Computed values

V3MoC4 [Imma, orthorhombic] / DFT (LDA) (remark: doubtful: it includes the strain energy of another functional's geometry) / configurational energy (P4/mmm ordering taken as zero): -6.444 meV/atom
MgZrGa6 [Cm] / r2SCAN+D3(BJ)-ATM (remark: doubtful: it includes the strain energy of another functional's geometry) / configurational energy (P4/mmm ordering taken as zero): -2.202 meV/atom
Sc2AsSb [Fd-3m] / DFT-PBEsol / configurational energy (P4/mmm ordering taken as zero): -49.93 meV/atom
MgZrPd2 [I-4m2, tetragonal] / r2SCAN-L (remark: doubtful: it includes the strain energy of another functional's geometry) / configurational energy (P4/mmm ordering taken as zero): 25.29 meV/atom
Pt2Ni9Ge [I4/mmm, tetragonal], I4/mmm order with 67% unlike pairs / r2SCAN+rVV10 (remark: doubtful: it includes the strain energy of another functional's geometry) / configurational energy (P4/mmm ordering taken as zero): -2.604 meV/atom
AgGa6Sn [Cmmm, orthorhombic], Cmmm order / BEEF-vdW (remark: doubtful: it includes the strain energy of another functional's geometry) / configurational energy (P4/mmm ordering taken as zero): 1.297 meV/atom
Sr4TeSe3 [Imma, orthorhombic] / DFT-PBEsol / configurational energy (P4/mmm ordering taken as zero): -1.423 meV/atom / hole eff. mass (directional harmonic avg.): 0.384 m_0
Ir3CuAl4 [I4/mmm], I4/mmm order with 42% unlike pairs / r2SCAN+SOC (remark: doubtful: it includes the strain energy of another functional's geometry) / configurational energy (P4/mmm ordering taken as zero): 5.191 meV/atom
Nb3W4Mo [I4/mmm, tetragonal], I4/mmm order with 42% unlike pairs / SCAN+rVV10 (remark: doubtful: it includes the strain energy of another functional's geometry) / configurational energy (P4/mmm ordering taken as zero): -2.430 meV/atom
Pd2AgCu3 [I4/mmm, tetragonal], I4/mmm order with 56% unlike pairs / vdW-DF (remark: doubtful: it includes the strain energy of another functional's geometry) / configurational energy (P4/mmm ordering taken as zero): -3.656 meV/atom
Hf3Fe2Ni [I4/mmm, tetragonal], I4/mmm order with 56% unlike pairs / PET-OMat-S (machine-learned potential) / configurational energy (P4/mmm ordering taken as zero): 4.327 meV/atom
V6MnCo [Amm2, orthorhombic] / SOGGA (remark: doubtful: it includes the strain energy of another functional's geometry) / configurational energy (P4/mmm ordering taken as zero): 4.324 meV/atom
Pb3CdS4 [P4/mmm], P4mm order / MS0 (remark: doubtful: it includes the strain energy of another functional's geometry) / configurational energy (P4/mmm ordering taken as zero): 0.003 meV/atom
Fe6PtPd [Cm, monoclinic] / optPBE-vdW (remark: doubtful: it includes the strain energy of another functional's geometry) / configurational energy (P4/mmm ordering taken as zero): 0.745 meV/atom